Computed values

[r²SCAN] InGa3N4 (space group P63mc), (10-10) surface: surface energy γ = 1.6 J/m^2
[r2SCAN+D4] trigonal P3Te2Zr4 (space group No. 164): formation enthalpy = -1.4 eV atom⁻¹